bare β-Si3N4(0001), surface N atom (bonded to 2 Si, and to Al of the adsorbate; 0.4 Å below the adsorbate-free surface's top heavy atom; one of 3 alike) beside reacted AlMe2(OiPr) (split into Al (on N), 2 × CH3 (on Si) and C3H7O (on Si)), coverage 0.67 per nm² by r2SCAN+rVV10 (remark: the surface is metastable, as it has a lower form; other products may be lower) -> minimum N–Si bond length 1.71 Å, max. N-Si bond distance 1.72 Å, surface–adsorbate N–Al bond length 1.88 Å